Computed values

| crystal | symmetry | system | theory | remark | average Poisson strain [%] |
|---|---|---|---|---|---|
| 3R delafossite YCuO$_2$ | - | +0.5% [0001] uniaxial strain | PBEsol | - | -0.183 |
| Rh$_5$B$_4$ | P6$_3$/mmc, #194 | -1% [11$\bar{2}$0] uniaxial strain | PBEsol | - | 0.425 |
| Mn$_3$Co$_3$Pt$_2$ | P$\bar{4}$m2, #115 | -0.5% [001] uniaxial strain | PBE | - | 0.178 |
| HfZrGe$_2$O$_8$ | I$\bar{4}$, #82 | -1.5% [001] uniaxial strain | PBEsol | - | 0.360 |
| Ni$_3$Cu$_2$Al$_5$ | P4/mmm, #123 | +1.5% [110] uniaxial strain | PBE | - | -0.472 |
| wurtzite gallium nitride | P6$_3$mc, #186 | -1.5% [0001] uniaxial strain | PBEsol | doubtful | 0.309 |
| WMoSe$_3$Te | P3m1, #156 | -1.6% [0001] uniaxial strain | PBE+D3(BJ) | - | 0.119 |
| Nb$_8$Al$_2$C$_3$N$_3$ | P$\bar{3}$m1, #164 | +2.25% [0001] uniaxial strain | PBE | - | -0.570 |